Simulation summary

crystal, symmetry, system, functional, result
Ru4Zr2HfGe2Si2, Immm, -, SOGGA, formation energy per atom -0.8 eV atom⁻¹
BiIn2Ni3, P6/mmm, +2.25% biaxial (0001) strain at constant perpendicular cell length, MACE-MPA-0 (machine-learned potential), energy difference ΔE with respect to the unstrained lattice 11.16 meV atom⁻¹; mean biaxial stress (tension positive) 4.110 GPa